formula  space group  method  DOS within ~0.4 eV of EF [states/eV per atom]
VZn₃Pt₅ intermetallic  Imm2  AM05  0.672